According to WC, YSc$_{2}$InN$_{4}$ (Pmm2, no. 25) (-1% equibiaxial strain in (001)) has an effective mass of electrons of 0.24 m_0.

According to mBJ, InAlS$_{3}$ (R$\bar{3}$c, no. 167) has an effective mass of electrons of 0.20 m_0.

According to DFT (LDA), ordered W$_{0.5}$Mo$_{0.5}$S$_{1.5}$Se$_{0.5}$ (P3m1, no. 156) (-1.2% equibiaxial strain in (0001)) has an effective mass of electrons of 0.52 m_0.

According to DFT (r2SCAN), ordered SrZr$_{0.25}$Ti$_{0.75}$O$_{3}$ (Pmmm, no. 47) (+1% equibiaxial strain in (010)) has an effective mass of electrons of 0.68 m_0.

According to TPSS, TiO$_{2}$ (P6$_{2}$22, no. 180) has an effective mass of electrons of 1.18 m_0. Experiment gives TiO2 (anatase, I41/amd) an electron mass of 1 m_e (single crystal).

At the DFT (LDA) level, Pb$_{2}$Se$_{2}$VO$_{8}$Cl (P2$_{1}$, no. 4) (4 GPa) shows an effective mass of electrons of 1.97 m_0.

According to DFT-PBE, ordered Ge$_{1.5}$Si$_{1.5}$N$_{4}$ (C2, no. 5) (under +1.5% shear between [010] and [001]) has an effective mass of electrons of 0.40 m_0.

At the DFT-PBE level, ZrPtS$_{4}$ (P3m1, no. 156) shows an effective mass of electrons of 0.59 m_0.

According to PBE+U, ordered Zn$_{0.5}$Cd$_{0.5}$CuF$_{4}$ (Cccm, no. 66) (remark: doubtful) has an effective mass of electrons of 4.09 m_0.

According to PBE+D3, SnSe$_{2}$ (Ibam, no. 72) has an effective mass of electrons of 0.51 m_0. Measurements on SnSe2 (trigonal, P-3m1) find an electron mass of 0.4 m_e.

According to DFT (LDA), a free-standing 2D crystal of PbCl$_{2}$ has an effective mass of electrons of 0.38 m_0.

According to DFT (LDA), ScInGa$_{2}$O$_{6}$ (R3, no. 146) (+0.75% equibiaxial strain in (0001)) has an effective mass of electrons of 0.29 m_0.

At the PBEsol+D3 level, wurtzite MgSe shows an effective mass of electrons of 0.19 m_0.

According to rev-vdW-DF2, ordered GeS$_{0.25}$Se$_{0.75}$ (Pm, no. 6) (-0.8% equibiaxial strain in (001)) has an effective mass of electrons of 0.23 m_0.

At the r2SCAN+D3(BJ) level, cubic K$_{2}$SiF$_{6}$ (Fm$\bar{3}$m, no. 225) (uniaxially strained by +0.8% along [001]) shows an effective mass of electrons of 0.57 m_0.

At the DFT-PBEsol level, Mg6S4TeSe (P3) (-1.2% biaxial strain in the (0001) plane) shows an effective mass of electrons of 0.23 m_0.

According to optB88-vdW, TaVSe$_{5}$ (Pm, no. 6) (remark: doubtful: the gap is so narrow that the bands may be inverted) has an effective mass of electrons of 1.40 m_0.

At the BLYP level, ordered Sn$_{1.5}$Ge$_{1.5}$N$_{4}$ (Pm, no. 6) (+0.75% equibiaxial strain in (001)) shows an effective mass of electrons of 0.16 m_0.

At the DFT (LDA) level, SnSb$_{2}$O$_{6}$ (R3, no. 146) (uniaxially strained by +0.5% along [11$\bar{2}$0]) shows an effective mass of electrons of 1.35 m_0.

At the DFT-PBE level, ScAlO$_{3}$ (R3c, no. 161) (remark: doubtful) shows an effective mass of electrons of 2.87 m_0.

At the DFT-PBEsol level, CsRbPtI6 (F-43m) (-1.6% biaxial strain in the (111) plane) (remark: doubtful: the gap is so narrow that the bands may be inverted) shows an effective mass of electrons of 0.29 m_0.

According to mBJ, ordered In$_{0.25}$Al$_{0.75}$P (R3m, no. 160) (-0.75% equibiaxial strain in (10$\bar{1}$0)) has an effective mass of electrons of 0.39 m_0.

At the DFT-PBEsol level, Be$_{2}$Zn$_{3}$S$_{4}$Se (R3m, no. 160) shows an effective mass of electrons of 0.22 m_0.

According to GLLB-SC, a sheet of BiSb3Te6 (+3% biaxial strain in its plane) has an effective mass of electrons of 0.11 m_0.